DFT results

Within DFT (LDA), Hf2PbAs3 in P-4m2 is found to have a theoretical Eg of 0.0 eV. BeAgVO4 in No. 82 was studied in DFT-PBEsol, where its arithmetic mean of the Voigt and Reuss shear moduli equals 29.24 GPa, its VRH Young's modulus equals 78.10 GPa, its c11 equals 126.1 GPa, its c12 equals 59.87 GPa and its c13 equals 60.02 GPa. Hg2Zn3STe4 in No. 160 was studied in PET-MAD-S 1.6 (machine-learned potential), where its volume equals 29 Å3/atom. Within DFT-PBEsol, K2SeSO8 in No. 1 is found to have a shear sound speed (polycrystalline) of 1.826 km s⁻¹ and a Debye characteristic temperature from elastic data of 236.6 K. Ba4O3 in No. 215 (biaxial ε∥ = +2.4%, (111) plane) was studied in r2SCAN+D3(BJ), where its theoretical Eg equals 0.3 eV. Pd3Al in No. 139 was studied in DFT-PBEsol, where its lowest zone-center optical phonon frequency (negative if imaginary) equals 134.5 cm^-1. Experiment gives unstrained ZrO2 (phase not stated) a band gap of 5.8 eV (indirect). Within LAK, ZrO2 in Pca21 (+3.6% shear strain between [001] and [010]) is found to have a theoretical Eg of 4.5 eV. Measurements on ZnSe (F-43m) find a static permittivity of 9.1 (clamped). wurtzite ZnSe was studied in DFT-PBEsol (remark: doubtful), where its εs equals 10.